Computed values

harmonic transition-state theory on RPBE//rev-vdW-DF2 predicts that the reaction Al(acac)(CH3)* → Al(acac)* + CH3* on Rh(211) (acac: acetylacetonate) has a log10 kf(200 °C) in s⁻¹ of 12.9, a log10 kf(300 °C) in s⁻¹ of 12.9, a log10 kf(400 °C) in s⁻¹ of 13.0 and a log10(k_rev/s⁻¹) at 300 °C, per site at unit coverages of 7.9.